DFT results

We ran HSE06-D3(BJ)//r2SCAN+rVV10 on the reaction F* + H* → HF(g) (recombinative desorption) at the two atoms of one dimer (Si-F and Si-H) on otherwise Cl-passivated Si(001)-(2 × 1) surface (cell area 2.36 nm²) (remark: its k-points omit Γ, so the gap may be too wide) and found that its calculated HOMO–LUMO gap of the thin slab before reaction (including surface states) is 2.29 eV, its highest occupied orbital energy E_HOMO of the unreacted slab (vacuum level at zero) is -6.66 eV, its E_LUMO of the slab vs. vacuum (before the step) is -4.38 eV, its calculated band gap of the thin slab after the reaction step (surface states included, any gas-phase product removed) is 1.55 eV, its position of the slab's highest filled level on the vacuum scale following the reaction and release of any volatile product is -6.30 eV and its lowest unoccupied eigenvalue of the final-state slab (E_vac = 0, any gas-phase product removed) is -4.75 eV.
When the etch step (*N)3Si(OH) + H2O(g) + H2O(g) → (*N)2Si(OH)2 + *NH + H2O(g) (H2O breaking the Si-N back bond, with a second H2O as the proton's relay) on amorphous Si3N4 with 4.3 NH2 and 4.3 NH per nm² (at the Si that starts bonded to O at 1.65, N at 1.74, N at 1.75 and N at 1.77 Å, whose 1.75 Å bond breaks, 1.16 nm² cell) is calculated with HSE06-D3(BJ)//r2SCAN+rVV10 (remark: its edge-sharing tetrahedra may be unusually reactive; one patch of a glass that a learned potential made; one site of one small amorphous model; the surface is metastable, as it has a lower form), the calculated band gap Eg of the thin slab after reaction (surface states included, any gas-phase product removed) is 4.51 eV, the highest occupied orbital energy ε_HOMO of the slab relative to E_vac (post-step, any volatile product removed) is -5.40 eV and the lowest unoccupied eigenvalue of the reacted slab, referenced to the vacuum level, with no gas-phase products present is -0.89 eV.
When the reaction O-H* + Al2Cl6 → O-Al2Cl5* + HCl (first ligand exchange) on hydroxylated α-Al2O3(0001), with 15.3 bridging OH per nm² (cell area 1.37 nm²) is calculated with HSE06-D3(BJ)//r2SCAN+rVV10, the calculated HOMO–LUMO gap of the thin slab before reaction (including surface states) is 5.65 eV, the highest occupied orbital energy E_HOMO of the unreacted slab (vacuum level at zero) is -6.32 eV, the E_LUMO of the slab vs. vacuum (before the step) is -0.67 eV and the calculated transition-state bandgap of the thin slab with surface states included is 6.26 eV.
We ran HSE06-D3(BJ)//r2SCAN+rVV10 on a neutral In atom on Si's site in H-passivated Si(001)-2×1 (cell area 2.36 nm²) (remark: its electronic state is in doubt; its k-points omit Γ, so the gap may be too wide) and found that its calculated gap of the thin slab including surface states, with In in the top atomic layer is 0.47 eV, its highest occupied level of the slab with In in the top atomic layer, relative to vacuum is -5.34 eV, its LUMO level of the slab with In in atomic layer 1 (vacuum level = 0) is -4.87 eV, its calculated slab band gap including surface states, In in the second atomic layer is 0.51 eV, its E_HOMO − E_vac of the slab with In in the second atomic layer is -5.30 eV and its lowest unoccupied level of the slab with In in the second atomic layer, relative to vacuum is -4.80 eV.